First-principles data

Ga5AlN3As3 [P31m] was studied in SCAN (remark: doubtful: it includes the strain energy of another functional's geometry), where its heat of formation equals -0.23 eV atom⁻¹.

Within DFT-PBEsol, In substituting for Al (next to 1 Au and 3 Ge) in CaAuAl4Ge2 [R-3m] (1 in 16) is found to have a substitution energy E_sub of 0.40 eV.

Within DFT-r2SCAN, a neutral Ba interstitial in Ba2Sr7 [P-3m1] (36-atom cell) is found to have an average DOS within approximately ±0.4 eV of the Fermi level of 1.379 states/eV per atom.

Rh incorporated on the Nb sublattice (Rh_Nb) in 2H-NbS2 [P6_3/mmc] (1 of 8 replaced) was studied in GFN1-xTB (tight binding) (remark: doubtful: it relaxed to a cell whose proportions differ from the given one's by over 8%), where its average DOS within approximately ±0.4 eV of the Fermi level equals 0.708 states/eV per atom.

Within DFT-r2SCAN, the (0 0 1) surface of AuBiTe [P2_13] (t_film = 6.9 Å) is found to have an avg. NN distance rNN of 2.817 Å, an extent of the slab's atomic coordinates along the surface normal of 5.585 Å and a minimum nearest-neighbour distance of 2.794 Å.

Ru incorporated on the Ti sublattice (Ru_Ti) in Ti2C [I4_1/amd] (1 of 16 replaced) was studied in DFT-r2SCAN, where its lattice parameter a equals 6.036 Å, its c-axis length equals 8.602 Å, its average distance from the dopant site to its 3 nearest neighbors equals 2.094 Å and its ΔV_atom/V_atom equals -2.152 %.

Within DFT-HSE06, BeAg2SnTeS3 [P1] is found to have a mean shortest distance from Te to any other atom of 2.475 Å.

Within MS-B86bl, Sb incorporated on the Si sublattice (Sb_Si) (next to 3 Ge and 1 Sn) in ordered Si0.5Ge0.25Sn0.25 [R-3m] (1 of 16 replaced) (remark: doubtful: it includes the strain energy of another functional's geometry) is found to have a substitution energy E_sub of 0.49 eV.

A neutral S vacancy (V_S) (site 4 of 5) in Hf2TaS5Te [P3m1] (36-atom cell, chemical potentials of the pure elements) was studied in HSE06+D3(BJ) (remark: doubtful: it includes the strain energy of another functional's geometry), where its ΔEf equals 4.85 eV.

Zr incorporated on the Co sublattice (Zr_Co) in inverse Heusler Fe2CoGe (1 of 8 replaced) was studied in DFT-r2SCAN, where its substitution energy E_sub equals 0.78 eV.

A two-dimensional structure of Cr2Te2BrI [Pmm2] (2L) was studied in HISS, where its computed band gap equals 0.00 eV.

Within DFT-PBEsol, neutral interstitial C (C_i) in SrIn6Ga2 [P4/mmm] (calculated in a cell of 36 atoms) is found to have an average DOS within approximately ±0.4 eV of the Fermi level of 0.416 states/eV per atom.

A neutral S vacancy (V_S) (site 1 of 2) in ordered PbS0.75Se0.25 [Pmm2] (calculated in a cell of 32 atoms) was studied in DFT-HSE06, where its computed E_gap (HOMO-LUMO) equals 0.000 eV.

Au incorporated on the Ir sublattice (Au_Ir) (10-fold site) in ZrIrSn [P-62c] (1 of 12 replaced) was studied in DFT-HSE06 (remark: doubtful: it includes the strain energy of another functional's geometry), where its substitution energy E_sub equals 0.65 eV.

The (010) surface of TiCoNi4Al4 [Cm] (8.1 Å film) was studied in DFT-HSE06, where its E_vac − EF equals 4.79 eV.

Within r2SCAN+SOC, a neutral Sn vacancy in La4Sn3 [I-43d] (28-atom cell, Sn-rich) (remark: doubtful: it includes the strain energy of another functional's geometry) is found to have a ΔEf of 3.22 eV.